First-principles data

At the r²SCAN level, AlKAs$_2$O$_7$ [P$\bar{1}$, triclinic] shows an E$_f$ of -2.0 eV/atom.
According to r2SCAN+rVV10, the strontium lanthanum telluride SrLa$_2$Te$_4$ [I$\bar{4}$2d, tetragonal] has an E$_f$ of -1.9 eV/atom.